DFT results

| Formula | Space group | System | Theory | Remark | Result | observed |
|---|---|---|---|---|---|---|
| cubic Ir3SmB | Pm-3m | - | DFT (PBEsol) | - | reflectance at 589 nm 48.94 %; refractive index at 589 nm 3.807; extinction coefficient at 589 nm 2.591; refractive index at 193 nm 1.655; extinction coefficient at 193 nm 2.321 | - |
| La2Ag3AlSn4 | P-4m2 | - | DFT (PBEsol) | - | reflectance at 589 nm 57.07 %; refractive index at 589 nm 3.218; extinction coefficient at 589 nm 3.491; refractive index at 193 nm 1.026; extinction coefficient at 193 nm 2.003 | - |
| tetragonal Al5CuPt4 | P4/mmm | - | DFT (PBEsol) | doubtful | reflectance at 589 nm 63.73 %; extinction coefficient at 589 nm 3.644 | - |
| GeSnTe2 | P4/mmm | +4.5% shear strain between [001] and [110] | r2SCAN meta-GGA | - | reflectance at 589 nm 71.21 %; extinction coefficient at 193 nm 1.497 | - |
| cubic perovskite VPbO3 | - | - | r2SCAN meta-GGA | - | reflectance at 589 nm 23.66 %; refractive index at 589 nm 2.869; extinction coefficient at 589 nm 0.254; refractive index at 193 nm 2.069; extinction coefficient at 193 nm 1.743 | - |
| Mg6Rh2Pt | P-3m1 | -2% biaxial strain in the (0001) plane | DFT (PBEsol) | - | reflectance at 589 nm 54.60 %; refractive index at 589 nm 2.331; extinction coefficient at 589 nm 3.073; refractive index at 193 nm 0.949; extinction coefficient at 193 nm 1.597 | - |
| V5Cr3 | P4/mmm | -1% uniaxial strain along [110] | r2SCAN meta-GGA | - | reflectance at 589 nm 57.52 %; refractive index at 589 nm 3.931; extinction coefficient at 589 nm 3.563; refractive index at 193 nm 0.588; extinction coefficient at 193 nm 2.419 | - |
| tetragonal SnIn2F4 | I4/mmm | - | G0W0+BSE | - | reflectance at 589 nm 24.56 %; refractive index at 589 nm 2.965 | - |
| Ca2SnGeO6 | I4/m | on the lattice of Ca2TiGeO6 | G0W0+BSE | - | reflectance at 589 nm 10.36 %; refractive index at 589 nm 1.949 | - |
| MoSiO2 | P3m1 | - | rev-vdW-DF2 | - | reflectance at 589 nm 74.47 %; refractive index at 589 nm 1.212; extinction coefficient at 589 nm 3.754; refractive index at 193 nm 2.054; extinction coefficient at 193 nm 1.595 | - |
| Mg2Cd2ZnS5 | Imm2 | - | r2SCAN0 | - | reflectance at 589 nm 12.46 %; refractive index at 589 nm 2.091; extinction coefficient at 589 nm 0.000; refractive index at 193 nm 2.618; extinction coefficient at 193 nm 0.746 | - |
| orthorhombic BaSiO3 | - | ε_biax = +1.2% in the (001) plane | HSE06+BSE | - | reflectance at 589 nm 7.733 %; refractive index at 589 nm 1.770 | unstrained BaSiO3 (P212121): refractive index = 1.67 |
| trigonal SiSe2 | P-3m1 | - | r2SCAN+D3(BJ) | - | reflectance at 589 nm 30.47 %; refractive index at 589 nm 3.431; extinction coefficient at 589 nm 0.325; refractive index at 193 nm 2.436; extinction coefficient at 193 nm 2.738 | - |
| ZrTaNb | P3m1 | - | TM | - | reflectance at 589 nm 53.32 %; refractive index at 589 nm 2.205; extinction coefficient at 589 nm 2.937; refractive index at 193 nm 0.879; extinction coefficient at 193 nm 2.678 | - |
| InB3N2P2 | Pmm2 | -3% biaxial strain in the (010) plane | AK13 | - | reflectance at 589 nm 28.52 %; refractive index at 589 nm 2.858; extinction coefficient at 589 nm 1.052; refractive index at 193 nm 2.235; extinction coefficient at 193 nm 0.787 | - |
| tetragonal WZr2Si2 | P4/mbm | ε_biax = +2.4% in the (001) plane | r2SCAN meta-GGA | - | reflectance at 589 nm 49.71 %; extinction coefficient at 589 nm 2.750; refractive index at 193 nm 2.312; extinction coefficient at 193 nm 2.389 | - |